Relaxed structures from a DFT study of these cases:
- a 2-atom Ir cluster on bare monoclinic WO3(001)
- a single Ir adatom on bare monoclinic WO3(001)
- a 3-atom Ir cluster on bare monoclinic WO3(001)
- a 4-atom Ir cluster on bare monoclinic WO3(001)
- a 5-atom Ir cluster on bare monoclinic WO3(001)
- a 6-atom Ir cluster on bare monoclinic WO3(001)

They can include metastable forms and reference structures, such as a clean host or a free molecule. Learned potentials proposed many of the starting structures, and made any amorphous part.

A slab (Ir3O96W32, net moment 1.1 μB), relaxed in r2SCAN+rVV10 with the first 64 atoms held:
131
Lattice="10.4162 0 0 -0.0416 10.4161 0 0 0 34.3" pbc="T T F"
O 4.424 1.112 2
O 9.318 1.441 2.007
O 9.612 6.32 2
O 4.089 6.649 2.007
W 4.149 1.048 3.661
W 9.276 1.123 3.662
O 8.126 4.812 3.746
O 2.88 4.854 3.699
W 4.048 6.331 3.662
W 9.336 6.256 3.661
O 2.897 10.02 3.746
O 8.067 10.062 3.699
O 2.665 2.281 3.782
O 5.56 5.126 3.781
O 7.852 7.489 3.782
O 0.332 10.335 3.781
O 7.857 2.3 4.171
O 0.109 2.528 4.24
O 5.28 2.56 4.194
O 0.368 5.108 4.168
O 2.628 7.508 4.171
O 5.297 7.736 4.24
O 0.051 7.768 4.194
O 5.555 10.316 4.168
W 1.564 3.659 4.407
W 6.673 3.763 4.408
W 6.751 8.867 4.407
W 1.444 8.971 4.408
O 9.296 0.739 5.964
O 3.805 1.02 5.976
O 4.067 5.947 5.964
O 8.992 6.228 5.976
O 1.916 3.687 6.095
O 6.723 4.072 6.104
O 7.103 8.895 6.095
O 1.494 9.28 6.104
W 4.214 0.994 7.665
W 9.344 1.102 7.664
O 0.459 2.131 7.727
O 5.624 2.179 7.666
O 8.207 2.538 7.728
O 0.05 4.708 7.725
W 9.402 6.202 7.665
W 4.115 6.31 7.664
O 5.646 7.339 7.727
O 0.395 7.387 7.666
O 2.978 7.746 7.728
O 5.237 9.916 7.725
O 3.039 2.491 8.233
O 5.211 4.751 8.222
O 2.626 5.152 8.223
O 8.226 7.699 8.233
O -0.018 9.959 8.222
O 7.813 10.36 8.223
W 1.601 3.622 8.293
W 6.707 3.694 8.293
O 7.883 5.107 8.284
W 6.788 8.83 8.293
W 1.478 8.902 8.293
O 2.654 10.315 8.284
O 4.554 1.029 9.857
O 9.432 1.367 9.868
O 9.741 6.237 9.857
O 4.203 6.575 9.868
O 6.738 3.27 9.986
O 1.237 3.597 9.999
O 1.504 8.464 9.979
O 6.409 8.812 9.992
W 4.246 6.135 11.549
W 9.481 0.932 11.561
W 4.153 0.971 11.552
O 3.096 4.703 11.585
O 8.334 4.678 11.634
O 5.77 5.109 11.619
W 9.34 6.204 11.552
O 7.911 7.346 11.611
O 3.107 9.863 11.586
O 8.28 9.936 11.627
O 0.534 10.319 11.633
O 2.734 2.13 11.661
O 7.966 2.11 12.096
O 0.139 2.491 12.138
O 5.295 2.506 12.113
O 0.526 5.155 12.093
O 2.731 7.28 12.104
O 0.058 7.72 12.117
O 5.293 7.684 12.122
O 5.703 10.36 12.106
W 6.811 3.514 12.166
W 1.548 3.642 12.183
W 1.595 8.716 12.168
W 6.721 8.829 12.175
O 9.514 0.761 13.746
O 3.89 0.856 13.727
O 4.291 5.827 13.712
O 9.091 6.133 13.733
O 1.91 3.635 13.911
O 6.839 3.871 13.897
O 7.06 8.713 13.872
O 1.675 9.091 13.862
W 4.204 0.908 15.423
W 4.245 6.124 15.412
W 9.412 6.16 15.43
W 9.472 0.773 15.491
O 5.707 2.062 15.575
O 0.499 7.248 15.592
O 3.162 7.621 15.629
O 8.339 2.393 15.7
O 0.606 1.994 15.778
O 0.161 4.691 15.775
O 5.704 7.211 15.836
O 5.329 9.89 15.775
O 7.952 10.17 15.825
O 3.193 2.409 15.989
W 6.801 3.561 16.042
O 8.001 5.004 16.046
O 2.813 5.125 16.048
O 0.129 9.81 15.955
W 1.698 3.597 16.096
O 5.324 4.675 16.066
O 8.351 7.55 16.09
O 2.789 10.25 16.13
W 1.67 8.69 16.162
W 6.798 8.71 16.22
Ir 0.511 2.007 17.836
Ir 8.453 1.981 17.787
O 6.876 3.214 17.827
O 1.616 8.428 17.834
O 1.649 3.649 17.918
O 6.721 8.828 17.907
Ir 9.641 0.552 19.146

A slab (Ir3O96W32, net moment 3 μB), relaxed in r2SCAN+rVV10 with the first 64 atoms held:
131
Lattice="10.4162 0 0 -0.0416 10.4161 0 0 0 34.3" pbc="T T F"
O 4.424 1.112 2
O 9.318 1.441 2.007
O 9.612 6.32 2
O 4.089 6.649 2.007
W 4.149 1.048 3.661
W 9.276 1.123 3.662
O 8.126 4.812 3.746
O 2.88 4.854 3.699
W 4.048 6.331 3.662
W 9.336 6.256 3.661
O 2.897 10.02 3.746
O 8.067 10.062 3.699
O 2.665 2.281 3.782
O 5.56 5.126 3.781
O 7.852 7.489 3.782
O 0.332 10.335 3.781
O 7.857 2.3 4.171
O 0.109 2.528 4.24
O 5.28 2.56 4.194
O 0.368 5.108 4.168
O 2.628 7.508 4.171
O 5.297 7.736 4.24
O 0.051 7.768 4.194
O 5.555 10.316 4.168
W 1.564 3.659 4.407
W 6.673 3.763 4.408
W 6.751 8.867 4.407
W 1.444 8.971 4.408
O 9.296 0.739 5.964
O 3.805 1.02 5.976
O 4.067 5.947 5.964
O 8.992 6.228 5.976
O 1.916 3.687 6.095
O 6.723 4.072 6.104
O 7.103 8.895 6.095
O 1.494 9.28 6.104
W 4.214 0.994 7.665
W 9.344 1.102 7.664
O 0.459 2.131 7.727
O 5.624 2.179 7.666
O 8.207 2.538 7.728
O 0.05 4.708 7.725
W 9.402 6.202 7.665
W 4.115 6.31 7.664
O 5.646 7.339 7.727
O 0.395 7.387 7.666
O 2.978 7.746 7.728
O 5.237 9.916 7.725
O 3.039 2.491 8.233
O 5.211 4.751 8.222
O 2.626 5.152 8.223
O 8.226 7.699 8.233
O -0.018 9.959 8.222
O 7.813 10.36 8.223
W 1.601 3.622 8.293
W 6.707 3.694 8.293
O 7.883 5.107 8.284
W 6.788 8.83 8.293
W 1.478 8.902 8.293
O 2.654 10.315 8.284
O 4.554 1.029 9.857
O 9.432 1.367 9.868
O 9.741 6.237 9.857
O 4.203 6.575 9.868
O 6.736 3.253 9.976
O 1.2 3.588 9.993
O 1.515 8.484 9.984
O 6.384 8.796 9.99
W 9.455 0.908 11.546
W 4.148 0.997 11.545
O 3.078 4.702 11.53
W 4.226 6.115 11.545
O 8.258 9.915 11.531
O 2.707 2.118 11.563
O 8.321 4.668 11.596
O 5.756 5.109 11.628
W 9.326 6.198 11.569
O 7.907 7.362 11.611
O 3.104 9.881 11.651
O 0.526 10.306 11.657
O 7.967 2.086 12.102
O 5.281 2.513 12.085
W 1.534 3.602 12.148
O 0.519 5.118 12.12
O 2.74 7.295 12.092
O 0.078 7.71 12.109
O 5.7 10.36 12.056
O 0.126 2.447 12.186
W 6.816 3.513 12.164
O 5.312 7.669 12.176
W 1.594 8.719 12.196
W 6.705 8.836 12.153
O 9.399 0.533 13.703
O 3.934 0.976 13.739
O 4.191 5.79 13.715
O 9.039 6.153 13.67
O 2.067 3.49 13.825
O 6.839 3.859 13.868
O 7.051 8.914 13.878
O 1.671 9.034 13.919
O 0.204 4.553 15.122
W 9.467 0.858 15.393
W 9.531 6.036 15.371
W 4.258 6.084 15.414
O 0.516 7.249 15.397
W 4.159 0.977 15.451
O 5.641 7.347 15.524
O 0.533 1.979 15.572
O 5.64 2.135 15.661
O 8.353 2.337 15.678
O 8.301 7.652 15.763
O 3.094 7.523 15.863
O 5.322 9.986 15.92
O 2.778 10.222 15.949
W 1.608 3.533 15.958
O 2.776 4.994 15.953
O 8.09 4.958 15.985
W 6.772 8.804 16.041
O 0.118 9.867 16.026
O 5.393 4.794 16.108
W 1.616 8.695 16.146
O 7.966 10.264 16.069
O 3.087 2.363 16.157
W 6.88 3.505 16.157
O 1.007 3.776 17.612
Ir 8.716 7.234 17.666
O 6.935 3.282 17.833
O 6.901 8.382 17.766
O 1.97 8.982 17.965
Ir 10.297 5.453 18.099
Ir 0.645 7.641 18.297

A slab (Ir3O96W32, net moment 2.2 μB), relaxed in r2SCAN+rVV10 with the first 64 atoms held:
131
Lattice="10.4162 0 0 -0.0416 10.4161 0 0 0 34.3" pbc="T T F"
O 4.424 1.112 2
O 9.318 1.441 2.007
O 9.612 6.32 2
O 4.089 6.649 2.007
W 4.149 1.048 3.661
W 9.276 1.123 3.662
O 8.126 4.812 3.746
O 2.88 4.854 3.699
W 4.048 6.331 3.662
W 9.336 6.256 3.661
O 2.897 10.02 3.746
O 8.067 10.062 3.699
O 2.665 2.281 3.782
O 5.56 5.126 3.781
O 7.852 7.489 3.782
O 0.332 10.335 3.781
O 7.857 2.3 4.171
O 0.109 2.528 4.24
O 5.28 2.56 4.194
O 0.368 5.108 4.168
O 2.628 7.508 4.171
O 5.297 7.736 4.24
O 0.051 7.768 4.194
O 5.555 10.316 4.168
W 1.564 3.659 4.407
W 6.673 3.763 4.408
W 6.751 8.867 4.407
W 1.444 8.971 4.408
O 9.296 0.739 5.964
O 3.805 1.02 5.976
O 4.067 5.947 5.964
O 8.992 6.228 5.976
O 1.916 3.687 6.095
O 6.723 4.072 6.104
O 7.103 8.895 6.095
O 1.494 9.28 6.104
W 4.214 0.994 7.665
W 9.344 1.102 7.664
O 0.459 2.131 7.727
O 5.624 2.179 7.666
O 8.207 2.538 7.728
O 0.05 4.708 7.725
W 9.402 6.202 7.665
W 4.115 6.31 7.664
O 5.646 7.339 7.727
O 0.395 7.387 7.666
O 2.978 7.746 7.728
O 5.237 9.916 7.725
O 3.039 2.491 8.233
O 5.211 4.751 8.222
O 2.626 5.152 8.223
O 8.226 7.699 8.233
O -0.018 9.959 8.222
O 7.813 10.36 8.223
W 1.601 3.622 8.293
W 6.707 3.694 8.293
O 7.883 5.107 8.284
W 6.788 8.83 8.293
W 1.478 8.902 8.293
O 2.654 10.315 8.284
O 4.554 1.029 9.857
O 9.432 1.367 9.868
O 9.741 6.237 9.857
O 4.203 6.575 9.868
O 6.747 3.264 9.979
O 1.214 3.592 9.998
O 1.525 8.495 9.988
O 6.398 8.799 9.995
W 4.202 1.035 11.552
W 9.454 0.971 11.557
O 2.709 2.118 11.595
O 3.059 4.723 11.587
O 8.309 4.694 11.647
O 5.714 5.083 11.648
W 4.23 6.178 11.554
W 9.383 6.236 11.572
O 7.909 7.358 11.635
O 8.24 9.934 11.587
O 3.084 9.909 11.706
O 0.481 10.28 11.682
O 7.96 2.092 12.105
O 5.3 2.501 12.066
W 1.584 3.613 12.15
O 0.484 5.086 12.133
O 2.734 7.304 12.108
O 0.097 7.695 12.099
O 5.661 10.321 12.076
O 0.138 2.438 12.174
W 6.846 3.572 12.169
O 5.324 7.655 12.166
W 1.623 8.778 12.203
W 6.755 8.843 12.158
O 9.404 0.559 13.741
O 9.027 6.18 13.7
O 3.947 1.022 13.781
O 4.209 5.797 13.752
O 2.039 3.497 13.866
O 6.823 3.848 13.891
O 7.036 8.896 13.909
O 1.658 9.045 13.945
O 0.164 4.547 15.164
W 9.462 0.862 15.427
W 4.255 6.072 15.445
W 9.519 6.058 15.382
O 0.524 7.237 15.412
W 4.16 0.998 15.485
O 5.648 7.317 15.615
O 0.546 1.967 15.654
O 5.669 2.103 15.732
O 8.374 2.367 15.687
O 3.102 7.559 15.83
O 8.317 7.675 15.784
O 5.314 9.965 15.916
W 1.596 3.542 15.951
O 2.751 5.035 15.982
O 8.051 4.991 15.991
W 6.769 8.807 16.041
O 0.114 9.853 16.032
O 2.773 10.259 15.965
O 5.364 4.751 16.112
W 1.623 8.698 16.133
O 7.962 10.286 16.089
O 3.108 2.41 16.167
W 6.895 3.515 16.167
O 0.998 3.821 17.606
Ir 8.736 7.252 17.693
O 6.968 3.311 17.847
O 6.932 8.411 17.775
O 1.997 8.995 17.954
Ir 10.286 5.473 18.148
Ir 0.69 7.65 18.299

A slab (Ir3O96W32, net moment 1 μB), relaxed in r2SCAN+rVV10 with the first 64 atoms held:
131
Lattice="10.4162 0 0 -0.0416 10.4161 0 0 0 34.3" pbc="T T F"
O 4.424 1.112 2
O 9.318 1.441 2.007
O 9.612 6.32 2
O 4.089 6.649 2.007
W 4.149 1.048 3.661
W 9.276 1.123 3.662
O 8.126 4.812 3.746
O 2.88 4.854 3.699
W 4.048 6.331 3.662
W 9.336 6.256 3.661
O 2.897 10.02 3.746
O 8.067 10.062 3.699
O 2.665 2.281 3.782
O 5.56 5.126 3.781
O 7.852 7.489 3.782
O 0.332 10.335 3.781
O 7.857 2.3 4.171
O 0.109 2.528 4.24
O 5.28 2.56 4.194
O 0.368 5.108 4.168
O 2.628 7.508 4.171
O 5.297 7.736 4.24
O 0.051 7.768 4.194
O 5.555 10.316 4.168
W 1.564 3.659 4.407
W 6.673 3.763 4.408
W 6.751 8.867 4.407
W 1.444 8.971 4.408
O 9.296 0.739 5.964
O 3.805 1.02 5.976
O 4.067 5.947 5.964
O 8.992 6.228 5.976
O 1.916 3.687 6.095
O 6.723 4.072 6.104
O 7.103 8.895 6.095
O 1.494 9.28 6.104
W 4.214 0.994 7.665
W 9.344 1.102 7.664
O 0.459 2.131 7.727
O 5.624 2.179 7.666
O 8.207 2.538 7.728
O 0.05 4.708 7.725
W 9.402 6.202 7.665
W 4.115 6.31 7.664
O 5.646 7.339 7.727
O 0.395 7.387 7.666
O 2.978 7.746 7.728
O 5.237 9.916 7.725
O 3.039 2.491 8.233
O 5.211 4.751 8.222
O 2.626 5.152 8.223
O 8.226 7.699 8.233
O -0.018 9.959 8.222
O 7.813 10.36 8.223
W 1.601 3.622 8.293
W 6.707 3.694 8.293
O 7.883 5.107 8.284
W 6.788 8.83 8.293
W 1.478 8.902 8.293
O 2.654 10.315 8.284
O 4.554 1.029 9.857
O 9.432 1.367 9.868
O 9.741 6.237 9.857
O 4.203 6.575 9.868
O 6.735 3.245 9.984
O 1.213 3.586 10.02
O 1.517 8.464 10.003
O 6.369 8.818 9.994
W 9.447 0.959 11.548
O 3.025 4.729 11.547
W 4.248 6.167 11.549
W 9.324 6.226 11.545
O 7.885 7.361 11.503
W 4.204 1.009 11.551
O 2.732 2.12 11.642
O 8.291 4.671 11.581
O 5.705 5.049 11.615
O 3.08 9.889 11.622
O 8.226 9.94 11.572
O 0.471 10.265 11.622
O 7.973 2.09 12.117
O 5.314 2.466 12.122
W 1.568 3.634 12.098
O 2.726 7.296 12.127
O 0.076 7.681 12.119
W 1.607 8.752 12.084
O 5.644 10.293 12.142
O 0.163 2.418 12.19
W 6.843 3.55 12.167
O 0.439 5.075 12.151
O 5.321 7.617 12.185
W 6.761 8.822 12.153
O 8.727 6.182 13.619
O 9.397 0.527 13.737
O 4.195 5.62 13.694
O 3.876 0.914 13.803
O 1.671 9.201 13.846
O 2.059 3.583 13.876
O 6.883 3.876 13.892
O 7.17 8.74 13.858
O 0.458 7.329 15.004
O 0.115 4.584 15.083
W 9.568 6.113 15.158
O 3.175 7.617 15.326
W 9.385 0.8 15.428
W 4.222 6.064 15.356
W 4.255 0.899 15.475
O 5.691 7.187 15.589
O 0.485 1.985 15.655
O 5.661 2.072 15.702
O 8.309 2.31 15.7
O 5.372 9.868 15.684
W 1.607 3.41 15.8
W 1.675 8.768 15.794
O 0.156 9.873 16.02
O 3.096 2.359 16.102
O 5.31 4.683 16.057
O 8.38 7.466 16.128
W 6.8 8.644 16.133
O 7.984 10.151 16.078
W 6.871 3.537 16.169
O 8.084 5.031 16.181
O 2.667 5.235 16.167
O 2.845 10.163 16.215
O 1.502 7.819 17.308
O 1.089 3.927 17.454
Ir 1.161 5.898 17.634
Ir 9.036 6.195 17.684
O 6.871 3.297 17.842
O 6.547 8.564 17.806
Ir 10.289 6.16 19.617

A slab (Ir3O96W32, net moment 0.3 μB), relaxed in r2SCAN+rVV10 with the first 64 atoms held:
131
Lattice="10.4162 0 0 -0.0416 10.4161 0 0 0 34.3" pbc="T T F"
O 4.424 1.112 2
O 9.318 1.441 2.007
O 9.612 6.32 2
O 4.089 6.649 2.007
W 4.149 1.048 3.661
W 9.276 1.123 3.662
O 8.126 4.812 3.746
O 2.88 4.854 3.699
W 4.048 6.331 3.662
W 9.336 6.256 3.661
O 2.897 10.02 3.746
O 8.067 10.062 3.699
O 2.665 2.281 3.782
O 5.56 5.126 3.781
O 7.852 7.489 3.782
O 0.332 10.335 3.781
O 7.857 2.3 4.171
O 0.109 2.528 4.24
O 5.28 2.56 4.194
O 0.368 5.108 4.168
O 2.628 7.508 4.171
O 5.297 7.736 4.24
O 0.051 7.768 4.194
O 5.555 10.316 4.168
W 1.564 3.659 4.407
W 6.673 3.763 4.408
W 6.751 8.867 4.407
W 1.444 8.971 4.408
O 9.296 0.739 5.964
O 3.805 1.02 5.976
O 4.067 5.947 5.964
O 8.992 6.228 5.976
O 1.916 3.687 6.095
O 6.723 4.072 6.104
O 7.103 8.895 6.095
O 1.494 9.28 6.104
W 4.214 0.994 7.665
W 9.344 1.102 7.664
O 0.459 2.131 7.727
O 5.624 2.179 7.666
O 8.207 2.538 7.728
O 0.05 4.708 7.725
W 9.402 6.202 7.665
W 4.115 6.31 7.664
O 5.646 7.339 7.727
O 0.395 7.387 7.666
O 2.978 7.746 7.728
O 5.237 9.916 7.725
O 3.039 2.491 8.233
O 5.211 4.751 8.222
O 2.626 5.152 8.223
O 8.226 7.699 8.233
O -0.018 9.959 8.222
O 7.813 10.36 8.223
W 1.601 3.622 8.293
W 6.707 3.694 8.293
O 7.883 5.107 8.284
W 6.788 8.83 8.293
W 1.478 8.902 8.293
O 2.654 10.315 8.284
O 4.554 1.029 9.857
O 9.432 1.367 9.868
O 9.741 6.237 9.857
O 4.203 6.575 9.868
O 6.741 3.28 9.987
O 1.226 3.594 10.004
O 1.508 8.498 9.993
O 6.402 8.792 9.994
W 4.215 1.017 11.556
W 9.436 0.986 11.556
O 2.724 2.128 11.64
O 3.053 4.737 11.639
W 4.225 6.207 11.571
W 9.389 6.222 11.556
O 7.912 7.332 11.641
O 8.244 9.932 11.563
O 8.309 4.693 11.669
O 5.701 5.087 11.691
O 3.071 9.91 11.682
O 0.472 10.293 11.682
O 7.944 2.091 12.1
O 0.121 2.447 12.149
O 5.302 2.495 12.095
O 0.472 5.098 12.123
O 2.716 7.327 12.085
O 0.077 7.698 12.099
O 5.667 10.315 12.097
W 1.58 3.613 12.152
W 6.83 3.58 12.185
O 5.327 7.661 12.18
W 1.595 8.793 12.171
W 6.786 8.837 12.174
O 3.934 0.945 13.748
O 9.38 0.575 13.762
O 4.146 5.904 13.778
O 9.062 6.184 13.767
O 1.887 3.51 13.9
O 6.864 3.854 13.912
O 7.18 8.857 13.881
O 1.603 9.072 13.929
W 4.253 0.906 15.432
W 9.423 0.891 15.448
W 9.414 6.128 15.444
W 4.386 6.158 15.48
O 5.838 7.255 15.514
O 0.151 4.658 15.595
O 0.492 1.96 15.707
O 5.692 2.067 15.725
O 8.349 2.384 15.703
O 0.513 7.243 15.697
O 3.189 7.713 15.698
O 5.361 9.883 15.676
O 2.764 5.055 15.923
O 3.136 2.37 16.015
W 1.635 3.469 15.994
O 5.382 4.702 16.029
O 8.055 5.026 16.132
O 8.398 7.604 16.09
W 1.588 8.783 16.056
O 0.092 9.871 16.082
O 2.787 10.277 16.07
W 6.874 3.52 16.197
W 6.885 8.751 16.163
O 7.984 10.286 16.192
O 1.227 3.494 17.811
Ir 3.391 7.244 17.806
O 1.769 8.515 17.817
O 6.498 8.617 17.808
O 6.852 3.305 17.877
Ir 2.63 4.888 17.904
Ir 4.38 5.729 19.225

A slab (Ir3O96W32, net moment 0.2 μB), relaxed in PBEsol with the first 64 atoms held:
131
Lattice="10.4162 0 0 -0.0416 10.4161 0 0 0 34.3" pbc="T T F"
O 4.424 1.112 2
O 9.318 1.441 2.007
O 9.612 6.32 2
O 4.089 6.649 2.007
W 4.149 1.048 3.661
W 9.276 1.123 3.662
O 8.126 4.812 3.746
O 2.88 4.854 3.699
W 4.048 6.331 3.662
W 9.336 6.256 3.661
O 2.897 10.02 3.746
O 8.067 10.062 3.699
O 2.665 2.281 3.782
O 5.56 5.126 3.781
O 7.852 7.489 3.782
O 0.332 10.335 3.781
O 7.857 2.3 4.171
O 0.109 2.528 4.24
O 5.28 2.56 4.194
O 0.368 5.108 4.168
O 2.628 7.508 4.171
O 5.297 7.736 4.24
O 0.051 7.768 4.194
O 5.555 10.316 4.168
W 1.564 3.659 4.407
W 6.673 3.763 4.408
W 6.751 8.867 4.407
W 1.444 8.971 4.408
O 9.296 0.739 5.964
O 3.805 1.02 5.976
O 4.067 5.947 5.964
O 8.992 6.228 5.976
O 1.916 3.687 6.095
O 6.723 4.072 6.104
O 7.103 8.895 6.095
O 1.494 9.28 6.104
W 4.214 0.994 7.665
W 9.344 1.102 7.664
O 0.459 2.131 7.727
O 5.624 2.179 7.666
O 8.207 2.538 7.728
O 0.05 4.708 7.725
W 9.402 6.202 7.665
W 4.115 6.31 7.664
O 5.646 7.339 7.727
O 0.395 7.387 7.666
O 2.978 7.746 7.728
O 5.237 9.916 7.725
O 3.039 2.491 8.233
O 5.211 4.751 8.222
O 2.626 5.152 8.223
O 8.226 7.699 8.233
O -0.018 9.959 8.222
O 7.813 10.36 8.223
W 1.601 3.622 8.293
W 6.707 3.694 8.293
O 7.883 5.107 8.284
W 6.788 8.83 8.293
W 1.478 8.902 8.293
O 2.654 10.315 8.284
O 4.554 1.029 9.857
O 9.432 1.367 9.868
O 9.741 6.237 9.857
O 4.203 6.575 9.868
O 6.741 3.292 9.993
O 1.256 3.589 10.017
O 1.524 8.532 10.006
O 6.436 8.798 10.011
W 4.255 1.018 11.569
W 9.425 1.014 11.573
O 3.07 4.737 11.647
W 4.207 6.224 11.571
W 9.429 6.217 11.59
O 8.255 9.946 11.632
O 2.732 2.121 11.66
O 8.302 4.712 11.666
O 5.706 5.103 11.691
O 7.931 7.367 11.699
O 3.085 9.931 11.747
O 0.473 10.297 11.74
O 5.68 10.325 12.044
O 7.959 2.119 12.08
O 5.307 2.508 12.068
O 0.499 5.08 12.109
O 2.736 7.333 12.087
O 0.115 7.695 12.09
O 5.329 7.676 12.145
O 0.146 2.453 12.158
W 1.619 3.588 12.15
W 6.824 3.62 12.177
W 1.603 8.825 12.208
W 6.792 8.822 12.166
O 9.092 6.172 13.695
O 9.408 0.657 13.765
O 4.04 1.005 13.833
O 4.245 5.895 13.765
O 2 3.48 13.912
O 6.822 3.831 13.914
O 6.978 8.924 13.938
O 1.653 9.026 13.974
O 0.169 4.549 15.223
W 9.528 6.049 15.4
W 9.451 0.908 15.466
W 4.202 0.979 15.549
W 4.257 6.108 15.472
O 0.546 7.233 15.457
O 8.364 2.395 15.745
O 5.661 7.334 15.732
O 8.321 7.683 15.707
O 0.538 1.983 15.775
O 5.679 2.119 15.822
W 1.631 3.538 15.936
O 2.79 5.03 15.949
O 3.102 7.566 15.851
O 8.046 5.017 15.994
O 0.127 9.881 16.033
O 5.35 9.969 16.017
O 2.781 10.251 15.992
O 5.373 4.772 16.136
W 1.605 8.715 16.119
W 6.822 8.791 16.069
O 7.983 10.298 16.114
O 3.119 2.392 16.224
W 6.882 3.555 16.218
O 1 4.016 17.575
Ir 8.846 7.304 17.645
O 7.105 8.387 17.824
O 6.981 3.382 17.908
O 2.045 8.898 17.968
Ir 10.345 5.494 18.289
Ir 0.666 7.708 18.37

A slab (Ir3O96W32, net moment 2.1 μB), relaxed in rev-vdW-DF2 with the first 64 atoms held:
131
Lattice="10.4162 0 0 -0.0416 10.4161 0 0 0 34.3" pbc="T T F"
O 4.424 1.112 2
O 9.318 1.441 2.007
O 9.612 6.32 2
O 4.089 6.649 2.007
W 4.149 1.048 3.661
W 9.276 1.123 3.662
O 8.126 4.812 3.746
O 2.88 4.854 3.699
W 4.048 6.331 3.662
W 9.336 6.256 3.661
O 2.897 10.02 3.746
O 8.067 10.062 3.699
O 2.665 2.281 3.782
O 5.56 5.126 3.781
O 7.852 7.489 3.782
O 0.332 10.335 3.781
O 7.857 2.3 4.171
O 0.109 2.528 4.24
O 5.28 2.56 4.194
O 0.368 5.108 4.168
O 2.628 7.508 4.171
O 5.297 7.736 4.24
O 0.051 7.768 4.194
O 5.555 10.316 4.168
W 1.564 3.659 4.407
W 6.673 3.763 4.408
W 6.751 8.867 4.407
W 1.444 8.971 4.408
O 9.296 0.739 5.964
O 3.805 1.02 5.976
O 4.067 5.947 5.964
O 8.992 6.228 5.976
O 1.916 3.687 6.095
O 6.723 4.072 6.104
O 7.103 8.895 6.095
O 1.494 9.28 6.104
W 4.214 0.994 7.665
W 9.344 1.102 7.664
O 0.459 2.131 7.727
O 5.624 2.179 7.666
O 8.207 2.538 7.728
O 0.05 4.708 7.725
W 9.402 6.202 7.665
W 4.115 6.31 7.664
O 5.646 7.339 7.727
O 0.395 7.387 7.666
O 2.978 7.746 7.728
O 5.237 9.916 7.725
O 3.039 2.491 8.233
O 5.211 4.751 8.222
O 2.626 5.152 8.223
O 8.226 7.699 8.233
O -0.018 9.959 8.222
O 7.813 10.36 8.223
W 1.601 3.622 8.293
W 6.707 3.694 8.293
O 7.883 5.107 8.284
W 6.788 8.83 8.293
W 1.478 8.902 8.293
O 2.654 10.315 8.284
O 4.554 1.029 9.857
O 9.432 1.367 9.868
O 9.741 6.237 9.857
O 4.203 6.575 9.868
O 6.745 3.27 9.996
O 1.223 3.588 10.016
O 1.523 8.503 10.006
O 6.405 8.795 10.012
W 4.231 1.019 11.572
W 9.439 0.986 11.574
O 2.689 2.08 11.64
O 3.094 4.69 11.615
W 4.216 6.194 11.572
W 9.411 6.221 11.589
O 8.277 9.901 11.61
O 8.341 4.665 11.682
O 5.743 5.117 11.683
O 7.889 7.321 11.676
O 3.119 9.88 11.743
O 0.509 10.313 11.727
O 7.93 2.065 12.12
O 5.272 2.529 12.084
O 0.519 5.108 12.15
O 2.704 7.276 12.12
O 0.071 7.72 12.115
O 5.703 10.347 12.09
O 0.11 2.465 12.203
W 1.604 3.591 12.18
W 6.836 3.591 12.197
O 5.295 7.684 12.194
W 1.614 8.797 12.231
W 6.776 8.822 12.19
O 9.046 6.181 13.74
O 9.403 0.564 13.787
O 3.983 1.01 13.831
O 4.219 5.806 13.792
O 2.036 3.482 13.919
O 6.821 3.84 13.936
O 7.039 8.891 13.955
O 1.656 9.028 13.992
O 0.143 4.507 15.234
W 9.53 6.042 15.43
W 9.459 0.867 15.485
W 4.189 0.977 15.548
W 4.261 6.074 15.497
O 0.568 7.195 15.496
O 0.579 1.929 15.737
O 8.405 2.397 15.734
O 5.707 7.271 15.685
O 5.712 2.068 15.804
O 8.378 7.707 15.843
O 3.149 7.583 15.886
W 1.617 3.524 16.011
O 2.739 5.049 16.022
O 8.027 5.024 16.047
O 5.306 9.918 15.983
O 2.755 10.271 16.024
W 6.801 8.782 16.118
O 0.098 9.818 16.096
O 3.149 2.416 16.247
W 6.895 3.522 16.241
O 5.344 4.716 16.189
W 1.627 8.699 16.197
O 7.948 10.31 16.169
O 0.992 3.849 17.671
Ir 8.761 7.236 17.783
O 7 3.311 17.933
O 6.967 8.386 17.875
O 2.025 8.989 18.041
Ir 10.267 5.453 18.274
Ir 0.748 7.625 18.397
